Simulation summary

crystal & space group & system & method & EA [eV] \\
\hline
Ba3Y2Cu2PtO10 & C2/m & (100) surface, ending in YO2 over O, from the bulk band edges & DFT-r2SCAN & 2.03 \\
Cs3CoCl5 & I4/mcm, No. 140 & (101) slab, terminated by half a layer of Cl, with Cl and Cs beneath, from the bulk band edges & DFT-HSE06 & 2.68 \\
BaZn2F6 & P-31m & (10-11) surface, ending in F over F and Zn, from the bulk band edges & DFT-HSE06 & 2.13 \\
Co2(SeO3)F2 & Pnma, No. 62 & (010) slab, F-terminated, with Co beneath, from the bulk band edges & r2SCAN+U & 3.08 \\